Calculated properties

Task: estimate the PET-OMat-S (machine-learned potential) result for tetragonal SrHfSb2Te2 (P4mm, tetragonal).
Answer: heat of formation -0.7 eV atom⁻¹

Task: estimate the vdW-DF-cx result for monoclinic WMoP2As2 (Cm, monoclinic).
Answer: heat of formation -0.3 eV atom⁻¹

Q: What does DFT (LDA) give for Hf2S2SeTe (P3m1)?
A: The heat of formation is -1.3 eV atom⁻¹.

Q: What does SevenNet-l3i5 (machine-learned potential) give for tetragonal ZnSnO2 (P4mm, tetragonal) (remark: doubtful: it includes the strain energy of another functional's geometry)?
A: The heat of formation is -1.1 eV atom⁻¹.

As measured, Mo5Si3 (I4/mcm) has a formation enthalpy of -280.3 kJ/mol.
Task: estimate the RPBE result for hexagonal Mo5Si3 (P63/mcm, hexagonal) (remark: doubtful: it includes the strain energy of another functional's geometry).
Answer: heat of formation -0.3 eV atom⁻¹

Task: estimate the DFT (r2SCAN) result for Y4AgHg2Cd (R-3m).
Answer: heat of formation -0.5 eV atom⁻¹

Task: estimate the DFT (PBE) result for trigonal Cd4SSe2Te (P3m1, trigonal) (remark: doubtful: it includes the strain energy of another functional's geometry).
Answer: heat of formation -0.6 eV atom⁻¹

Q: What does DFT (LDA) give for trigonal Ge2SbGaTe5 (P3m1, trigonal) (remark: doubtful: it includes the strain energy of another functional's geometry)?
A: The heat of formation is -0.1 eV atom⁻¹.